When W2GeSi3 (Amm2) (-0.8% biaxial strain in the (001) plane) is calculated with DFT-PBEsol, the longest W bond length in the first coordination shell is 2.709 Å and the ε_⊥ (normal to the (001) plane) is 0.345 %.
We ran DFT-PBE on CdZnW2O8 (P2) (+0.8% uniaxial strain along [001]) and found that its longest W bond length in the first coordination shell is 2.119 Å and its ⟨ε_⊥⟩ is -0.349 %.
We ran DFT-r2SCAN on W2MoN3 (tungsten molybdenum nitride) (Imm2) (-1.2% (001) biaxial strain) and found that its longest W bond length in the first coordination shell is 2.214 Å and its ε_⊥ (normal to the (001) plane) is 0.885 %.
We ran PBE+D3(BJ) on WMoSe4 (tungsten molybdenum selenide) (Pmma) (-1% (100) biaxial strain) and found that its longest W bond length in the first coordination shell is 2.526 Å and its ε_⊥ (normal to the (100) plane) is 0.408 %.
When WMo3O12 (tungsten molybdenum oxide) (Pm) (+1% (001) biaxial strain) is calculated with rVV10, the longest W bond length in the first coordination shell is 2.158 Å and the ε_⊥ (normal to the (001) plane) is -1.478 %.
When WMo3Te8 (Imm2) (+0.5% uniaxial strain along [100]) is calculated with rev-vdW-DF2, the longest W bond length in the first coordination shell is 2.739 Å and the ⟨ε_⊥⟩ is -0.106 %.
When WTiO4 (Cmmm) (+0.8% uniaxial strain along [010]) is calculated with DFT-PBEsol, the longest W bond length in the first coordination shell is 2.023 Å and the ⟨ε_⊥⟩ is -0.149 %.
We ran DFT-PBE on TaWMo intermetallic (Fmm2) and found that its longest W bond length in the first coordination shell is 2.805 Å.